Computed values

Crystal & Symmetry & Functional & Orientationally averaged effective hole mass (harmonic average) [mₑ] & Enthalpy of mixing ΔH$_{mix}$ from the C2/m end members Ge$_{3}$SiO$_{8}$ and Sn$_{3}$SiO$_{8}$ [meV/atom] \\
\hline
SnGe$_{2}$SiO$_{8}$ & P$\bar{1}$ & DFT-PBEsol & 1.341 & 27.75 \\